Simulation summary

1. CaCdF₄ in I4₁/amd: RPA@r2SCAN E_form -3.3 eV/atom
2. CuNiSb in P4/nmm: PET-OMat-S (machine-learned potential) atomic volume 16 Å^3/atom
3. Cl₆MnNa₂Sn in R3: HSE06 volumetric mass density 2.771 g/cm^3, mean nearest-neighbour (NN) spacing 2.628 angstrom, a 6.934 angstrom, c-axis length 18.67 angstrom, average of the 4 shortest interatomic distances from the Cl site 2.778 angstrom
4. AgSeTl in Pnma: PBEsol (remark: without LO-TO splitting) highest optical phonon frequency at Γ 161 cm-1
5. CuIrTi in I4mm: HSE06 calculated bandgap energy 0.0 eV
6. TiAl3-type Pd₃V, +2% biaxial strain in the (001) plane, other dimensions held: HSE06 calculated bandgap energy 0.0 eV
7. CGaW₂ in R3m, +2.4% biaxial strain in the (0001) plane: PBEsol atomic volume 13 Å^3/atom
8. CuPt-ordered InAs₀.₅Sb₀.₅ in R3m: r2SCAN (remark: without LO-TO splitting) highest optical phonon frequency at Γ 204 cm-1
9. zinc-blende SZn in F4̄3m, -2% uniaxial strain along [001]: PBEsol calculated bandgap energy 2.0 eV [experiment: unstrained SZn (zinc blende, F-43m): band gap = 3.68 eV (direct, bulk)]
10. SeSr₃Te₂ in Immm: r2SCAN E_form -2.1 eV/atom
11. Ga₂LiSc in R3̄m, on the lattice of ScCuGa2: LDA mean density of states in a window of roughly ±0.2 eV centred on EF 0.404 states/eV per atom, average band velocity magnitude at EF 5.232 10⁵ m/s
12. w-BN, +1% biaxial strain in the (11-20) plane, other dimensions held: r2SCAN mean nearest-neighbour (NN) spacing 1.568 angstrom, shortest N–neighbor distance in the first coordination shell 1.568 angstrom, longest N bond length in the first coordination shell 1.594 angstrom